Simulation summary

[HISS] ZnCoRhTi (110) in F-43m, t_film = 10.4 Å: workfunction = 4.3 eV
[r2SCAN+SOC] InAuSc (10-10) in P-62m, t_film = 17.6 Å: workfunction = 4.4 eV